Simulation summary

Ga3In2P3Te2Se in Pmm2, no. 25 by SCAN (remark: doubtful: it includes the strain energy of another functional's geometry) → E_mix (ref. In2Ga3P3Se3 and In2Ga3P3Te3, both Pmm2) 8.218 meV atom⁻¹